Computed values

h-BN (#194), B_N–Al_B center, at the measured lattice, charge +1, spin 1/2, about Cs symmetry, nucleus: B with 2 N at 1.40 to 1.46 Å and 1 B at 1.60 Å, 1.6 Å from the atom with the most spin, mean of 2 alike
functional: r²SCAN on HSE06 geometries
¹¹B quadrupolar coupling constant CQ: 3.96 MHz
∫(ρ↑ − ρ↓) dV over the atom's Voronoi cell: 0.024 electrons